Formula & Symmetry & Functional & Remark & Result \\
\hline
Y5ScN6 & C2/m & HSE06 with spin–orbit coupling & - & undoped conductivity over relaxation time (best conducting, 600 K) 0.00034 ×10¹⁸ per Ω m s; undoped conductivity over relaxation time (best conducting, 900 K) 0.019 ×10¹⁸ per Ω m s; undoped conductivity over relaxation time (second, 600 K) 0.00034 ×10¹⁸ per Ω m s; undoped conductivity over relaxation time (second, 900 K) 0.019 ×10¹⁸ per Ω m s; undoped conductivity over relaxation time (third, 600 K) 0.00034 ×10¹⁸ per Ω m s; undoped conductivity over relaxation time (third, 900 K) 0.019 ×10¹⁸ per Ω m s \\
Cu2Sb & P4/nmm & r2SCAN with spin–orbit coupling & The undoped crystal's own electrons and holes change the coefficient by 10 μV/K or more up to 10²¹ per cm³ at 300 K, up to 10²¹ at 600 K and up to 10²¹ at 900 K, and the second set's often at heavier doping and lower temperature too. Those values hang on the overlap, and on giving electrons and holes the same relaxation time. r2SCAN can close a real gap & undoped conductivity over relaxation time (300 K) 820 ×10¹⁸ per Ω m s; undoped conductivity over relaxation time (600 K) 820 ×10¹⁸ per Ω m s; undoped conductivity over relaxation time (900 K) 820 ×10¹⁸ per Ω m s \\